We ran DFT-r2SCAN on B_Si in BaAg2SiSTe3 in Cm, monoclinic (1 in 4) and found that its energy of substitution is 1.30 eV.

When Vac_N^× (site 4 of 4) in Hf4NbCN4 in Cm, monoclinic (30-atom cell) is calculated with DFT-r2SCAN, the average outward relaxation of the first-neighbor shell around the defect is 0.034 Å and the maximum host-atom displacement is 0.043 Å.

We ran r2SCAN+rVV10 on As substituting for S (5-fold site) in LaAuS2 in Pbcm (1 in 16) (remark: doubtful: it includes the strain energy of another functional's geometry) and found that its energy of substitution is 2.72 eV.

When N_O (5-fold site) in calcium titanium oxide Ca6TiO8 in Fm-3m, cubic (12.5% N) is calculated with B3LYP, the cell spin magnetic moment is 1 μB.

We ran r2SCAN+SOC on the calcium copper fluoride Ca2CuF8 in C2/m, monoclinic and found that its maximum atom-resolved spin moment is 0.583 μB and its largest magnitude of the atomic orbital moment μL is 0.047 μB.

When the niobium telluride Nb5Te4 in I4/m, tetragonal is calculated with DFT (LDA) (remark: doubtful: it includes the strain energy of another functional's geometry), the formation energy per atom is -0.42 eV per atom.

We ran DFT-r2SCAN on the (010) surface of Mg2LaPd in Cmcm (10.4 Å film) and found that its E_vac − EF is 2.76 eV.

We ran r2SCAN+SOC on Mg_Zn^× (site 1 of 3) in ordered Mg0.25Zn0.75S0.25Se0.75 in Cm, monoclinic (32-atom cell, from the pure elements) (remark: doubtful: it includes the strain energy of another functional's geometry) and found that its energy of formation is -1.22 eV.

When In_Al in titanium aluminum boride Ti3AlB4 in Pmmm, orthorhombic (1 in 4) is calculated with r2SCAN+SOC, the mean density of states in a window of roughly ±0.4 eV centred on EF is 0.426 states/eV per atom.

We ran HISS on an ordered Cs0.5Rb0.5CdP(11-20) slab in P-3m1, trigonal (11.0 Å film) and found that its computed lowest direct bandgap is 1.640 eV.

When S_I in SrFeO6I in P312, trigonal (1 in 6) is calculated with PBEsol+DMFT (remark: not the ground state), the largest persistent d-electron local moment in the paramagnet is 4.695 μB and the largest instantaneous d-shell magnetic moment is 4.723 μB.

When intermetallic SrIrZn2 in R-3m, rhombohedral is calculated with DFT-PBEsol, the elastic tensor component C13 is 27.90 GPa, the elastic tensor component C33 is 91.03 GPa, the elastic tensor component C44 is 16.80 GPa, the Voigt-Reuss-Hill Poisson ratio ν_VRH is 0.364, the longitudinal wave velocity of the polycrystalline aggregate is 3.533 km/s and the polycrystalline shear wave velocity is 1.632 km/s.

When Sb_Si in titanite-type CaAlSiO4F (1 in 4) is calculated with MVS, the cell spin magnetic moment is 0.998 μB and the maximum atom-resolved spin moment is 0.249 μB.

We ran DFT-HSE06 on a (101) film of Ca5Ag4Zn (about 7 Å thick ({510} on the underlying cubic axes), with Au for the outermost Ag) and found that its computed band gap is 0.00 eV.

When Cd_Hg in mercury zinc sulfide HgZn2S3 in Pmm2, orthorhombic (25% Cd) is calculated with DFT-HSE06, the computed max. energy gap near EF is 2.075 eV and the computed energy gap between occupied and unoccupied states is 2.075 eV.

When Hf_Zr (site 1 of 2) in ordered Zr0.75Ti0.25N in I4/mmm, tetragonal (8.33% Hf) is calculated with DFT-r2SCAN, the mean density of states in a window of roughly ±0.4 eV centred on EF is 0.390 states/eV per atom.

When Se_O (4-fold site) in γ-Ba4Ta2O9 in P6_3/m, hexagonal (1 in 18) is calculated with HSEsol, the computed max. energy gap near EF is 4.262 eV and the computed energy gap between occupied and unoccupied states is 4.262 eV.

When a Bi2AsS(11-20) slab in R-3m, rhombohedral (4.0 Å film) is calculated with DFT-PBEsol (remark: doubtful), the E_vac − EF is 4.22 eV.

When the (100) surface plane of silver arsenide Ag8As in I4/mmm, tetragonal (8.7 Å film) is calculated with DFT-r2SCAN (remark: doubtful), the E_vac − EF is 4.30 eV.

We ran r2SCAN+rVV10 on a neutral O vacancy (site 6 of 8) in Al2TaNbO8 in Cm (36-atom cell) and found that its cell spin magnetic moment is 2 μB and its maximum atom-resolved spin moment is 0.510 μB.

We ran DFT-r2SCAN on a (10-11) film of intermetallic La3Y2 (about 9 Å thick ({733} on the underlying cubic axes)) and found that its mean density of states in a window of roughly ±0.2 eV centred on EF is 1.514 states/eV per atom.

When S substituting for O (site 1 of 2) in Y3ScO6 in R-3 (8.33% S) is calculated with DFT-PBEsol, the computed max. energy gap near EF is 3.683 eV and the computed energy gap between occupied and unoccupied states is 3.683 eV.

We ran DFT-PBEsol on the (100) surface plane of uranium copper carbide UCuC2 in P4/nmm, tetragonal (5.2 Å film) and found that its computed band gap is 0.00 eV.

When LaAu10Ag2 in P-1 is calculated with r2SCAN+SOC, the mean density of states in a window of roughly ±0.4 eV centred on EF is 0.291 states/eV per atom.